Calculated properties

## Sn2Ge2TeSe3 (Pm, monoclinic)
PET-MAD-S 1.6 (machine-learned potential) results
remark: doubtful: it includes the strain energy of another functional's geometry
enthalpy of mixing ΔH_mix from the Pmn21 end members SnGeSe2 and SnGeTe2: 0.718 meV per atom

## Sn2Ge2Te3Se (Pm, monoclinic)
rev-vdW-DF2 results
enthalpy of mixing ΔH_mix from the Pmn21 end members SnGeSe2 and SnGeTe2: 16.36 meV per atom